rhombohedral AlB4N5 (R3m, rhombohedral)
functional: PBE
E_form: -1.00 eV atom⁻¹

Pb2LaTaO6 (Pmm2)
functional: r2SCAN+rVV10
remark: doubtful: it includes the strain energy of another functional's geometry
E_form: -2.50 eV atom⁻¹